Calculated properties

## aqueous [Ru(C3H4N2)2(OH)(H2O)3]²⁺, octahedral, doublet, ligand bound by 2 ring N, protonated at ring N ×2; ligand, in any protonation state: imidazole
ωB97M-V/SMD//B3LYP-D4 with no outer waters results
E_HOMO: -9.079 eV
lowest virtual orbital energy εL (possibly a diffuse state): -0.711 eV
Gibbs energy of solvation in a continuum solvent: -776.2 kJ mol⁻¹
μ (center-of-mass origin): 3.13 D

## sapphire (aluminum oxide), complex formed by substitutional calcium on the aluminum site and substitutional silicon on the aluminum site (Ca_Al–Si_Al), charge -1, spin 1/2, about C1 symmetry, nucleus: O with 1 Si at 1.75 Å and 3 Al at 1.87 to 2.15 Å, 1.75 Å from the atom with the most spin
HSE06 results
remark: this charge is never the stable one
isotropic ¹⁷O hyperfine constant A_iso: -110 MHz
¹⁷O anisotropic HFCC A_aniso (A∥ = A_iso + 2A_aniso): -8.34 MHz
¹⁷O NQCC: -3.21 MHz
quadrupole asymmetry parameter: 0.89
site spin magnetisation (Voronoi-cell integration): 0.057 electrons
s-projected spin magnetization within the atom's PAW sphere: 0.011 electrons

## SiF2 on the (111) surface of platinum
rev-vdW-DF2 results
minimum adsorbate–surface Si–Pt distance: 2.31 Å
d(F–Si) in the adsorbate: 1.60 Å

## anatase TiO2 (101) (bulk I41/amd, free-standing slab, 4 cation layers), each face: 1 O sites substituted by 2 Cl per site, 2×1 cell, 39 Å²
r²SCAN on r²SCAN+rVV10 geometries results
remark: not checked against measurements; these methods wrongly put other TiO2 phases below rutile
energy referenced to the bulk rutile-type (P42/mnm) phase and free HCl and H2O molecules at 0 K: 53.8 meV per cation
E_bulk(parent crystal) − E_bulk(rutile, P42/mnm): -42.5 meV per cation